{"compound": "bare Si(111), with adatoms and rest atoms (2×2)", "system": "surface Si atom (bonded to 3 Si, and to Zr of the adsorbate; 1.1 Å below the adsorbate-free surface's top heavy atom) beside reacted ZrCl4 (split into Cl3Zr (on Si) and Cl (on Si)), adsorbed at a surface density of 0.65 × 10¹⁴ per cm²", "method": "r²SCAN on r²SCAN+rVV10 geometries", "remark": "the real surface's full reconstruction is left out; other products may be lower", "Bader charge of Si (ground state) [e]": -0.20, "Bader charge of Si (with the core hole, counting its charge) [e]": -1.25}